Computed values

Task: estimate the r2SCAN+rVV10 result for cubic TiAu$_{3}$LiTe$_{4}$ in P-43m.
Answer: computed E$_{gap}$ 1.10 eV

Task: estimate the HSE06 result for triclinic NiP$_{3}$O$_{9}$ in P-1.
Answer: computed E$_{gap}$ 1.44 eV